Simulation summary

Ge4 Ni1 (P3_121)
functional: SevenNet-l3i5 (machine-learned potential)
lowest optical phonon at the zone centre (negative if imaginary): 45.74 cm⁻¹

Er1 Ir1 Si3 (I4mm), +1.6% uniaxial strain parallel to [001]
functional: SevenNet-l3i5 (machine-learned potential)
volume: 17.2 Å³/atom

Ce1 Ga1 (Cmcm)
functional: AM05
density of states within about 0.2 eV of the Fermi level: 3.583 states/eV per atom
mean Fermi velocity: 0.720 10⁵ m/s
spin polarisation near the Fermi level: 67.36 %
largest spin moment on one atom: 0.660 μB

Al4 As3 Ga2 Sb3 (Cm)
functional: r2SCAN
electron effective mass: 0.10 m_e

V2GaSn2 (Cmce)
functional: PBE
formation energy: -0.12 eV/atom

Au2 Li1 (Fd-3m)
functional: HSE06
volume: 19.4 Å³/atom

S8 Sn2 Ti1 V1 (P-3m1), -1.2% equibiaxial strain in (0001)
functional: HSE06+D3(BJ)
largest spin moment on one atom: 1.175 μB

C3 Ge3 Si5 Sn1 (P3m1)
functional: r2SCAN
lattice constant a: 3.255 Å
lattice constant c: 20.50 Å
density: 4.528 g/cm³
mean distance to the nearest neighbour: 2.117 Å

TiPdZn6 (C2/m), on the lattice of TiPdAu6
functional: MS-B86bl
density of states within about 0.2 eV of the Fermi level: 0.650 states/eV per atom

BaPt3Cu2 (P6/mmm), -1.2% uniaxial strain along [0001]
functional: r2SCAN+SOC
computed band gap: 0.00 eV

C5H9NO6S (P-1), -1.5% uniaxial strain parallel to [001]
functional: LDA
remark: doubtful
electron effective mass: 5.86 m_e

HfPtS2Se2 (Cm), on the lattice of HfSnS2Se2
functional: r2SCAN+rVV10
shear modulus (Hill average): 15.58 GPa
Young's modulus (Hill average): 35.64 GPa
Poisson's ratio (Hill average): 0.144

Bi2 La8 S1 Se1 Te4 (C2/m)
functional: r2SCAN
bulk modulus: 59 GPa

Au8Al (C2/m)
functional: TM
reflectance at 589 nm: 65.18 %
refractive index at 589 nm: 0.991
extinction coefficient at 589 nm: 2.724
refractive index at 193 nm: 1.701
extinction coefficient at 193 nm: 1.444

I3 Na1 Zn1 (C2/m)
functional: rev-vdW-DF2
formation energy: -1.06 eV/atom

LaGdH2I4 (C2/m)
functional: HSE03
hole mass (harmonic mean over directions): 1.190 m_e
largest spin moment on one atom: 6.974 μB